## elemental silicon (Si) [P6$_3$/mmc], cleavage along the (0001) plane, hexagonal-diamond structure, cut between atomic planes 2.37 Å apart, reconstructed in a cell of 3.83 × 6.63 Å
r2SCAN+rVV10 on r2SCAN geometries results
remark: not checked against measurements; may depend on the slab's thickness
relaxed W$_{sep}$ (two-surface total, lowest-energy r2SCAN geometry found): 3.22 J/m^2

## strontium titanium oxide (SrTiO$_3$) [Pm$\bar{3}$m], cleavage along the (110) plane, cubic perovskite structure, cleavage dividing the atoms of one atomic plane between the two halves, O-terminated on both surfaces
HSE06 on r2SCAN geometries results
remark: not checked against measurements; in r2SCAN the structure is unstable, or nearly so, even before it's strained; may depend on the slab's thickness
ideal work of separation to form two surfaces relaxed with (1×1) periodicity: 2.26 J/m^2